Computed values

crystal	symmetry	method	result
CrMn<sub>6</sub>Al<sub>5</sub>	Cmmm	r²SCAN	electrons per atom (filled shells, Cr 3d) 5.0; band centre from the Fermi level (filled shells, Cr 3d) -2.57 eV; electrons per atom (filled shells, Mn 3d) 5.8; band centre from the Fermi level (filled shells, Mn 3d) -2.40 eV; electrons per atom (filled shells, Al 3p) 2.5; band centre from the Fermi level (filled shells, Al 3p) -3.60 eV
La<sub>2</sub>PtCu	P2<sub>1</sub>/m	r²SCAN	electrons per atom (filled shells, Cu 3d) 9.7; band centre from the Fermi level (filled shells, Cu 3d) -3.14 eV
AgCrSe2	P-3m1	r²SCAN	electrons per atom (filled shells, Ag 4d) 9.9; band centre from the valence band top (filled shells, Ag 4d) -3.82 eV; electrons per atom (filled shells, Cr 3d) 4.7; band centre from the valence band top (filled shells, Cr 3d) -2.38 eV; electrons per atom (filled shells, Se 4p) 4.7; band centre from the valence band top (filled shells, Se 4p) -3.29 eV
C7H3NO4Pb	P21/c	r2SCAN+rVV10	electrons per atom (filled shells, Pb 6s) 1.9; band centre from the valence band top (filled shells, Pb 6s) -4.99 eV; electrons per atom (filled shells, Pb 6p) 0.9; band centre from the valence band top (filled shells, Pb 6p) -3.52 eV; electrons per atom (filled shells, C 2p) 2.5; band centre from the valence band top (filled shells, C 2p) -5.40 eV
EuCuScS<sub>3</sub>	Cmcm	r²SCAN	electrons per atom (filled shells, Eu 5d) 1.4; electrons per atom (filled shells, Eu 4f) 6.9; band centre from the valence band top (filled shells, Eu 4f) -0.09 eV; electrons per atom (filled shells, Cu 3d) 9.7; band centre from the valence band top (filled shells, Cu 3d) -3.31 eV; electrons per atom (filled shells, Sc 3d) 1.7
C<sub>19</sub>H<sub>14</sub>BrNO<sub>5</sub>	P2<sub>1</sub>	r2SCAN+rVV10	electrons per atom (filled shells, C 2p) 2.7; band centre from the valence band top (filled shells, C 2p) -4.73 eV; electrons per atom (filled shells, H 1s) 0.7; band centre from the valence band top (filled shells, H 1s) -5.28 eV; electrons per atom (filled shells, O 2p) 4.4; band centre from the valence band top (filled shells, O 2p) -3.82 eV
A15 W3Si	Pm-3n	r²SCAN	electrons per atom (filled shells, W 5d) 5.1; band centre from the Fermi level (filled shells, W 5d) -3.55 eV; electrons per atom (filled shells, Si 3p) 2.9; band centre from the Fermi level (filled shells, Si 3p) -5.12 eV
CuPt-ordered Ga<sub>0.5</sub>Al<sub>0.5</sub>As	R3m	r²SCAN	electrons per atom (filled shells, As 4p) 3.8; band centre from the valence band top (filled shells, As 4p) -2.77 eV
Fr<sub>3</sub>VCl<sub>6</sub>·4H<sub>2</sub>O	Immm	r2SCAN+U	electrons per atom (filled shells, V 3d) 3.1; band centre from the valence band top (filled shells, V 3d) -1.86 eV; electrons per atom (filled shells, O 2p) 5.0; band centre from the valence band top (filled shells, O 2p) -5.46 eV; electrons per atom (filled shells, H 1s) 0.4; band centre from the valence band top (filled shells, H 1s) -7.75 eV
CaGaSn	P3m1	r²SCAN	electrons per atom (filled shells, Ga 4s) 1.3; band centre from the Fermi level (filled shells, Ga 4s) -6.71 eV; electrons per atom (filled shells, Ga 4p) 2.5; band centre from the Fermi level (filled shells, Ga 4p) -2.95 eV; electrons per atom (filled shells, Sn 5s) 1.4; band centre from the Fermi level (filled shells, Sn 5s) -7.85 eV
Y<sub>4</sub>Cu<sub>3</sub>Bi<sub>8</sub>	P-4m2	r2SCAN+rVV10	electrons per atom (filled shells, Y 4d) 2.1; band centre from the Fermi level (filled shells, Y 4d) -2.46 eV; electrons per atom (filled shells, Cu 3d) 9.8; band centre from the Fermi level (filled shells, Cu 3d) -3.37 eV; electrons per atom (filled shells, Bi 6s) 1.7; band centre from the Fermi level (filled shells, Bi 6s) -11.15 eV
CsSnBO3	P213	r²SCAN	electrons per atom (filled shells, B 2p) 1.1; band centre from the valence band top (filled shells, B 2p) -4.86 eV; electrons per atom (filled shells, O 2p) 5.0; band centre from the valence band top (filled shells, O 2p) -3.39 eV